| compound | space group | system | theory | remark | result |
|---|---|---|---|---|---|
| bare Mo(110) surface | - | O atom (in C5MoO5; bonded to C, and to 2 Mo of the surface) of the adsorbed product of the step Mo(CO)6 → Mo(CO)5* + CO*, surface concentration Γ = 0.89 nm⁻² | RPBE ΔSCF on r2SCAN+rVV10 geometries | not checked against measurements; the product may have lower forms | chemical shift ΔEb of the O 1s photoelectron line against C-bonded O in Mo hexacarbonyl vapour, on adding the substrate's work function before adsorption -3.82 eV |
| low quartz (SiO2) | - | C_Si–Li_i complex, charge +1, atom: O with 1 C at 1.43 Å, 1 Si at 1.68 Å and 1 Li at 1.95 Å, 1.4 Å from the defect | HSE06 ΔSCF on r2SCAN geometries | such values missed their lab check | O 1s BE shift vs. pristine crystal 1.70 eV |
| 1L WS2 covered by amorphous HfO2 | - | O atom (bonded to 1 H at 0.97 Å and 3 Hf at 2.42 to 2.49 Å; 1.8 Å into the amorphous HfO2 from the interface) in a stack | HSE06 ΔSCF on HSE06+D3(BJ) geometries | atoms' shifts narrowly missed their lab check; one small model of the interface | ΔBE(O 1s) vs. the amorphous HfO2 interior mean 1.84 eV |
| OH/H-terminated Si(100)-(2×1) (one of each per dimer, all OH on the same side of the dimer row) | - | O atom (in OH; bonded to H, and to Si of the surface; accepting an H bond from O) of reacted H2O2 (split into 2 × OH (on Si)), surface concentration Γ = 0.85 nm⁻² | HSE06 ΔSCF on r2SCAN+rVV10 geometries | not checked against measurements; other products may be lower | O 1s core-level shift (CLS) referenced to the O with H and O as bonded neighbors in isolated gas-phase H2O2 -3.69 eV |
| amorphous oxide with a metal composition of In:Ga:Zn = 1:1:4 | - | O atom (neighbours Ga at 1.90 Å (which has 4 O), Zn at 1.94 Å (4 O), Zn at 1.98 Å (3 O), Zn at 2.06 Å (4 O); 3.45 Å from the defect) at an O vacancy (charge 0; the missing O was bonded to 4 Zn; nearest metals Zn at 1.5 Å, Zn at 1.8 Å, Zn at 1.9 Å, Zn at 2.8 Å and Zn at 3.3 Å) | r2SCAN ΔSCF | not checked against measurements; a learned potential made the glass | O 1s BE shift vs. mean O BE of the defect-free film 0.27 eV |
| Ga2O3 with an amorphous structure | - | O atom (neighbours Ga at 1.83 Å (which has 4 O), Ga at 1.86 Å (4 O), Ga at 1.96 Å (6 O); 3.93 Å from the defect) at an O vacancy holding one H (charge -1; as H on metal; the missing O was bonded to 4 Ga; nearest metals Ga at 1.2 Å, Ga at 1.5 Å, Ga at 3.2 Å, Ga at 3.4 Å and Ga at 3.4 Å) | HSE06 ΔSCF on r2SCAN geometries | not checked against measurements; a learned potential made the glass; metals trap two of the electrons, and in HSE06 such forms are almost never as stable as charge +1; without the cell's charged background, about 0.2 eV higher per unit of positive charge | O 1s BE shift vs. mean O BE of the defect-free film -0.57 eV |
| amorphous oxide with a metal composition of In:Ga:Zn = 10:1:1 | - | O atom (neighbours Zn at 1.94 Å (which has 4 O), In at 2.15 Å (4 O), In at 2.21 Å (5 O), In at 2.30 Å (5 O); 2.46 Å from the defect) at an O vacancy holding two H (charge 0; as two H on metals; the missing O was bonded to 3 In; nearest metals In at 1.7 Å, In at 2.3 Å, In at 2.3 Å, In at 3.1 Å and In at 3.6 Å) | HSE06 ΔSCF on r2SCAN geometries | not checked against measurements; a learned potential made the glass | O 1s BE shift vs. mean O BE of the defect-free film 0.38 eV |
| amorphous In-Ga-Zn oxide (In:Ga:Zn = 2:2:1) | - | O atom (neighbours Ga at 1.91 Å (which has 5 O), Ga at 1.91 Å (5 O), In at 2.08 Å (5 O); 2.5 Å from the defect) at interstitial H (charge -1; as H on metal; nearest metals Ga at 1.6 Å, In at 1.9 Å, Ga at 2.7 Å, Zn at 3.1 Å and Ga at 3.2 Å) | LAK ΔSCF on r2SCAN geometries | not checked against measurements; a learned potential made the glass; usually not the lowest form at this charge; without the cell's charged background, about 0.2 eV higher per unit of positive charge | O 1s BE shift vs. mean O BE of the defect-free film -0.63 eV |
| amorphous oxide with a metal composition of In:Ga:Zn = 2:3:1 | - | O atom (neighbours Ga at 1.83 Å (which has 4 O), Ga at 1.84 Å (4 O), Zn at 2.35 Å (5 O), In at 2.37 Å (6 O)), pristine structure from quench run 1 | r2SCAN ΔSCF | not checked against measurements; a learned potential made the glass | O 1s BE shift vs. mean O BE of the defect-free film 0.21 eV |
| a-HfO2 (6.7 OH/nm²) | - | O atom (bonded to H and C; donating an H bond to O) of intact adsorbed acetylacetone (enol), surface concentration Γ = 0.84 nm⁻² | HSE06 ΔSCF on r2SCAN+rVV10 geometries | not checked against measurements; one small patch, and a learned potential made the glass | core-level O 1s binding-energy shift (relative to O bonded to H and C in gaseous Hacac) -0.08 eV |
| amorphous indium zinc oxide with an atomic In:Zn ratio of 1:3 | - | O atom (neighbours Zn at 1.88 Å (which has 4 O), Zn at 2.02 Å (5 O), Zn at 2.06 Å (4 O), In at 2.32 Å (4 O); 3.4 Å from the defect) at an O vacancy (charge 0; the missing O was bonded to 1 In and 3 Zn; nearest metals Zn at 1.7 Å, In at 1.9 Å, Zn at 1.9 Å, Zn at 2.2 Å and Zn at 3.0 Å) | HSE06 ΔSCF on r2SCAN geometries | not checked against measurements; a learned potential made the glass; it may ionize in a larger cell | O 1s BE shift vs. mean O BE of the defect-free film -0.89 eV |
| alpha-Al2O3 | R-3c | Ga on Al's site next to a vacancy of Al, charge -3, atom: O with 3 Al at 1.76 to 1.85 Å, 2.1 Å from the defect | r2SCAN ΔSCF | such values missed their lab check | O 1s BE shift vs. pristine crystal -2.01 eV; initial-state contribution to the O 1s core-level shift relative to the perfect crystal -2.21 eV; core-hole screening component of the oxygen 1s XPS chemical shift vs. the defect-free crystal 0.20 eV |
| amorphous gallium zinc oxide with an atomic Ga:Zn ratio of 5:1 | - | O atom (neighbours Ga at 1.82 Å (which has 4 O), Ga at 1.84 Å (5 O), Ga at 1.90 Å (4 O); 2.58 Å from the defect) at interstitial H (charge -1; as H on metal; nearest metals Ga at 1.6 Å, Ga at 2.5 Å, Ga at 2.8 Å, Ga at 3.0 Å and Ga at 3.3 Å) | LAK ΔSCF on r2SCAN geometries | not checked against measurements; a learned potential made the glass; usually not the lowest form at this charge; without the cell's charged background, about 0.2 eV higher per unit of positive charge | O 1s BE shift vs. mean O BE of the defect-free film -0.52 eV |
| rutile SnO2 | - | Ga_Sn–Sb_Sn complex, charge 0, atom: O with 1 Sb at 1.98 Å, 1 Ga at 2.08 Å and 1 Sn at 2.08 Å, 2.0 Å from the defect | r2SCAN ΔSCF | such values missed their lab check | O 1s BE shift vs. pristine crystal 0.04 eV; initial-state contribution to the O 1s core-level shift relative to the perfect crystal 0.12 eV; core-hole screening component of the oxygen 1s XPS chemical shift vs. the defect-free crystal -0.08 eV |
| ordered Hf0.5Zr0.5O2 | Pc, no. 7 | V_Hf defect, polar orthorhombic phase, Hf and Zr in alternate (001) planes, charge -2, atom: O with 1 O at 1.48 Å and 1 Zr at 2.13 Å, 1.7 Å from the defect | HSE06 ΔSCF on r2SCAN geometries | such values missed their lab check | O 1s core-level shift relative to the same site in the perfect crystal 1.19 eV; O 1s core-level shift with respect to the site-averaged pristine bulk value 0.95 eV |
| (001)Si/Si4O5N2 structure | - | O atom (bonded to 2 Si at 1.61 to 1.62 Å with an angle of 161°; 2.6 Å from the defect's centre; 1.2 Å into the amorphous Si4O5N2 from the interface) at interstitial O (charge 0; 0.9 Å into the Si from the interface) in a stack | r2SCAN ΔSCF on HSE06 geometries | atoms' shifts narrowly missed their lab check; one small model of the interface | O 1s binding energy shift relative to the average inside the defect-free amorphous Si4O5N2 -0.44 eV |
| hydroxylated (001) surface of monoclinic ZrO2 with 7.5 bridging OH groups per nm² | - | O atom (in ClMoO2; bonded to Mo) of the adsorbed product of the step O-H* + MoO2Cl2 → O-MoO2Cl* + HCl, surface concentration Γ = 0.93 nm⁻² | r2SCAN ΔSCF on r2SCAN+rVV10 geometries | not checked against measurements; the product may have lower forms | chemical shift ΔEb of the oxygen 1s binding energy relative to oxygen bonded to molybdenum in MoO2Cl2 vapour -2.81 eV; initial-state part of BE(O 1s) − BE(1s of Mo-bonded O in MoO2Cl2 gas) -1.20 eV; electronic relaxation part of the oxygen 1s XPS shift, referenced to O attached to Mo in MoO2Cl2 vapour -1.61 eV |
| In2O3 with an amorphous structure | - | O atom (neighbours In at 2.07 Å (which has 5 O), In at 2.08 Å (6 O), In at 2.09 Å (5 O)), pristine structure from quench run 2 | HSE06 ΔSCF on r2SCAN geometries | not checked against measurements; a learned potential made the glass | O 1s BE shift vs. mean O BE of the defect-free film -0.55 eV |
| amorphous InGa3Zn2O8 capped with amorphous HfO2 | - | O atom (bonded to 3 Hf at 2.01 to 2.16 Å; 5.9 Å into the amorphous HfO2 from the interface) in a stack | PBEsol ΔSCF on HSE06 geometries | atoms' shifts narrowly missed their lab check; one small model of the interface; includes this model's interface dipole | ΔBE(O 1s) vs. the amorphous InGa3Zn2O8 interior mean -0.41 eV; initial-state shift ΔEB of the O 1s level relative to its mean in the interior of the amorphous InGa3Zn2O8 -0.54 eV; O 1s final-state shift vs. the mean BE inside the a-InGa3Zn2O8 layer 0.13 eV |
| amorphous Al2O3 capped with amorphous HfO2 | - | O atom (bonded to 1 Al at 1.75 Å and 2 Hf at 2.01 to 2.56 Å; 3.1 Å from the defect's centre; 1.3 Å into the amorphous Al2O3 from the interface) at an O vacancy (charge 0; 0.5 Å into the amorphous Al2O3 from the interface) in a stack | HSE06 ΔSCF | atoms' shifts narrowly missed their lab check; one small model of the interface; the band offset between the layers probably has the wrong sign | O 1s binding energy shift relative to the average inside the defect-free amorphous HfO2 0.07 eV |
| a-InGaZnO4 at a low density of 4.75 g/cm³ | - | O atom (neighbours Ga at 1.86 Å (which has 4 O), In at 2.13 Å (5 O), In at 2.24 Å (5 O), In at 2.25 Å (5 O); 2.49 Å from the defect) at an O vacancy holding two H (charge 0; as two H on metals; the missing O was bonded to 2 In and 1 Ga; nearest metals Ga at 1.7 Å, In at 2.0 Å, In at 2.4 Å, Ga at 3.3 Å and Zn at 3.8 Å) | LAK ΔSCF on r2SCAN geometries | not checked against measurements; a learned potential made the glass | O 1s BE shift vs. mean O BE of the defect-free film -0.01 eV |
| amorphous oxide with a metal composition of In:Ga:Zn = 5:1:6 | - | O atom (neighbours Zn at 1.93 Å (which has 4 O), Zn at 1.96 Å (4 O), In at 2.09 Å (6 O)), pristine structure from quench run 3 | r2SCAN ΔSCF | not checked against measurements; a learned potential made the glass | O 1s BE shift vs. mean O BE of the defect-free film -0.73 eV |
| o-Hf0.5Zr0.5O2(100) on a-Al2O3 | - | O atom (bonded to 3 Al at 1.76 to 2.01 Å; 1.3 Å into the amorphous Al2O3 from the interface) in a stack | r2SCAN ΔSCF on HSE06 geometries | atoms' shifts narrowly missed their lab check; one small model of the interface; the alloy is an ordered stand-in; includes this model's interface dipole | shift in oxygen 1s binding energy from the average for atoms inside the orthorhombic-phase Hf0.5Zr0.5O2 1.10 eV |
| hexagonal La2O3 | P-3m1, no. 164 | Ti_La defect, charge +1, atom: O with 1 Ti at 1.83 Å and 3 La at 2.43 Å, 1.8 Å from the defect | HSE06 ΔSCF on r2SCAN geometries | such values missed their lab check | O 1s core-level shift relative to the same site in the perfect crystal 1.40 eV; O 1s core-level shift with respect to the site-averaged pristine bulk value 1.53 eV |
| amorphous oxide with a metal composition of In:Ga:Zn = 3:1:2 | - | O atom (neighbours Ga at 1.84 Å (which has 4 O), Ga at 2.05 Å (5 O), Zn at 2.07 Å (5 O), In at 2.30 Å (4 O); 2.94 Å from the defect) at interstitial H (charge -1; as H on metal; nearest metals In at 1.7 Å, Ga at 2.9 Å, In at 3.0 Å, In at 3.4 Å and In at 3.4 Å) | HSE06 ΔSCF on r2SCAN geometries | not checked against measurements; a learned potential made the glass; usually not the lowest form at this charge; without the cell's charged background, about 0.2 eV higher per unit of positive charge | O 1s BE shift vs. mean O BE of the defect-free film 0.14 eV |
| model 2 of an amorphous SiO2 film on amorphous InGaZnO4 | - | O atom (bonded to 1 H at 0.97 Å, 2 Zn at 1.99 to 2.02 Å and 1 In at 2.28 Å; bonded to the added H; 1.0 Å into the amorphous InGaZnO4 from the interface) at interstitial H (charge +1; 0.1 Å into the amorphous InGaZnO4 from the interface) in a stack | r2SCAN ΔSCF on HSE06 geometries | atoms' shifts narrowly missed their lab check; one small model of the interface | O 1s core-level shift relative to the same atom in the defect-free structure 3.15 eV |
| (111)Ge/GeO2 structure | - | O atom (bonded to 2 Ge at 1.74 Å with an angle of 135°; 5.5 Å into the amorphous GeO2 from the interface) in a stack | r2SCAN ΔSCF on HSE06 geometries | atoms' shifts narrowly missed their lab check; one small model of the interface | ΔBE(O 1s) vs. the amorphous GeO2 interior mean -0.12 eV |
| amorphous oxide with a metal composition of In:Ga:Zn = 3:1:1 | - | O atom (neighbours Ga at 1.88 Å (which has 4 O), In at 2.13 Å (5 O), In at 2.20 Å (5 O), In at 2.59 Å (4 O); 2.74 Å from the defect) at an O vacancy (charge 0; the missing O was bonded to 2 In and 1 Zn; nearest metals In at 2.0 Å, Zn at 2.1 Å, In at 2.6 Å, In at 2.7 Å and Ga at 3.4 Å) | HSE06 ΔSCF on r2SCAN geometries | not checked against measurements; a learned potential made the glass; it may ionize in a larger cell | O 1s BE shift vs. mean O BE of the defect-free film 0.78 eV |
| amorphous indium gallium oxide with an atomic In:Ga ratio of 3:1 | - | O atom (of those within 4 Å) whose 1s level changes most at an O vacancy (charge +2) | r2SCAN ΔSCF | not checked against measurements; a learned potential made the glass; without the cell's charged background, about 0.2 eV higher per unit of positive charge; some sites include a lasting rearrangement of the glass | mean O 1s core-level binding-energy shift over 16 sites (relative to the O mean in the defect-free film) 0.39 eV; ΔBE(O 1s) relative to the O mean in the defect-free film (min of 16 sites) -0.10 eV; ΔBE(O 1s) relative to the O mean in the defect-free film (max of 16 sites) 1.10 eV; O 1s XPS binding energy shift from the oxygen average of the defect-free film, mean of the 5 sites coordinated to 2 In and 1 Ga 0.32 eV; O 1s XPS binding energy shift from the oxygen average of the defect-free film, mean of the 4 sites coordinated to 3 In and 1 Ga 0.27 eV; O 1s XPS binding-energy shift from the element's average in the defect-free film (mean over the 4 sites 4-fold coordinated by In) 0.32 eV |
| bare Cu(111) surface | - | O atom (bonded to H and C, and to Cu of the surface; donating an H bond to O) of intact adsorbed hexafluoroacetylacetone (enol), surface concentration Γ = 1.14 nm⁻² | PBEsol ΔSCF on r2SCAN+rVV10 geometries | not checked against measurements | core-level O 1s binding-energy shift (relative to O bonded to H and C in gaseous Hhfac, after adding the adsorbate-free surface's work function) -3.10 eV |
| wurtzite ZnO | P6_3mc, no. 186 | V_Zn–H_i complex, charge -1, atom: O with 3 Zn at 1.90 Å, 2.1 Å from the defect | HSE06 ΔSCF on r2SCAN geometries | such values missed their lab check | O 1s BE shift vs. pristine crystal -1.47 eV |
| HfO2/SiO2/Si0.75Ge0.25(001) (channel strained to Si) | - | O atom (bonded to 1 Si at 1.59 Å and 1 Hf at 2.01 Å with an angle of 160°; 0.1 Å into the amorphous HfO2 from the SiO2/HfO2 interface nearest the channel's lower face) in a stack | r2SCAN ΔSCF on HSE06 geometries | atoms' shifts narrowly missed their lab check; one small model of the interface; the alloy is an ordered stand-in; includes this model's interface dipole | ΔBE(O 1s) vs. the interior mean of the a-SiO2 on the channel's top surface -0.98 eV |